| crystal | system | method | potential energy gained by the system at time 13.46 fs [eV] | potential energy gained by the system at time 24.7 fs [eV] | potential energy gained by the system at time 39.48 fs [eV] | potential energy gained by the system at time 53.08 fs [eV] | potential energy gained by the system at time 70.91 fs [eV] | potential energy gained by the system at time 94.83 fs [eV] |
|---|---|---|---|---|---|---|---|---|
| initially bare monoclinic HfO2(-111), then modified (O replaced by S: 0.8 per nm²) | recoil ejection of Hf from the surface, kick along the outward normal to the Hf atom, which has 5 Hf-O and 1 Hf-S bonds to the surface and lies 1.13 Å below the highest atom, 1.31 nm² cell at 0 K, one trajectory after a recoil of 17.93 eV | r2SCAN molecular dynamics | 1.87 | 3.63 | 5.59 | 7.49 | 10.12 | 12.12 |